{"formula": "(101) surface of α-cristobalite SiO2 with a single-silanol density of 4.9 nm⁻²", "case": "C atom (in C4H9Cl2HfO; bonded to O and 3 C) of the adsorbed product of the step O-HfCl3* + tBuOH → O-HfCl2(OtBu)* + HCl (earlier: HfCl4 binds at O-H and loses Cl as HCl), adsorbate coverage of 0.61 per nm²", "xc": "HSE06 ΔSCF on r²SCAN+rVV10 geometries", "remark": "its lab check passed, but had no case like this; the product may have lower forms", "BE(C 1s) relative to E_vac of the surface prior to adsorption (single-line experimental calibration) [eV]": 292.13}
{"formula": "rhombohedral indium gallium zinc oxide", "sg": "R3m", "case": "Sb substitutional on In, ordered cell, defect charge +2, defect density 1e20 cm⁻³, relaxation time approximation at 300 K, scattering by free carriers not included", "xc": "HSE06 (partly with r²SCAN force constants) + T-matrix and Boltzmann transport", "remark": "the same calculation in r2SCAN missed its lab check on dopants that give free carriers; the defect's scattering is probably a little low; the real, disordered material conducts heat much less well", "frequency below which phonons carry 50% of the heat [THz]": 1.7, "phonon mean free path at 50% cumulative thermal conductivity [nm]": 200}